Calculated properties

[DFT-PBEsol] tetragonal strontium cadmium sulfide Sr4CdS5 (I4/mmm): calculated band gap = 1.6 eV
[BEEF-vdW] cubic intermetallic Nb6FeRh (Pm-3): bulk modulus = 196 GPa